Simulation summary

Crystal	Space group	Case	Theory	Remark	Result
L12 NbRu3	-	palladium at the ruthenium position (Pd_Ru), 1 in every 24 substituted	HSE06	-	substitution energy -0.51 eV
AlNbO4	P2/c	-	HSE06	-	calculated largest spacing between adjacent energy levels near the Fermi level 4.752 eV; calculated E_LUMO − E_HOMO 4.752 eV
CsTaP2O8	C2/m	silicon at the phosphorus position (Si_P), 1 in every 6 substituted	r2SCAN+rVV10	-	net spin magnetic moment per cell 1 μB; maximum site-projected spin moment 0.707 μB
Y2ZnIn	Fm-3m	(110) surface, 10.3 Å film	r2SCAN+SOC	-	calculated energy gap 0.00 eV
Au2Ga5 intermetallic	-	slab model of the (001) surface, ~10 Å thick, indexed on the ordered crystal's axes, outermost Au replaced by Hg	HSE06	-	density of electronic states g(E) within roughly 0.2 eV on either side of the Fermi level 0.295 states/eV per atom
LiYbW2O8 (lithium ytterbium tungsten oxide)	P2/c	neutral vacant tungsten site (Va_W), 48 atoms/cell	rVV10	-	density of electronic states g(E) within roughly 0.4 eV on either side of the Fermi level 0.112 states/eV per atom
Au6CuSn12 intermetallic	R-3	-	PBEsol	-	softest optical mode frequency at q = 0 (negative if unstable) 41.43 cm^-1
Rb2RuI6 (rubidium ruthenium iodide)	Fm-3m	(111)-oriented surface, film 6.4 angstroms in thickness	PBEsol+DMFT	-	largest lasting magnetic moment of any d shell in the paramagnetic regime 1.839 μB; instantaneous d-shell moment (maximum over sites) 2.198 μB
Ba8CuGa2 intermetallic	C2/m	-	LDA	doubtful: it includes the strain energy of another functional's geometry	heat of formation -0.10 eV atom⁻¹
ZrTi3Nb3 intermetallic	P2_1/m	(110)-oriented surface, film 7.7 angstroms in thickness	rMS-RPBEl	doubtful: it includes the strain energy of another functional's geometry	surface energy σ 2.01 J/m²
InSbS	C2/m	-	r2SCAN+D4	-	calculated minimum direct band gap 1.597 eV
Al3PAs2	I-4m2	(100)-oriented surface, film 6.0 angstroms in thickness	LDA	-	ionization potential (IP) 5.60 eV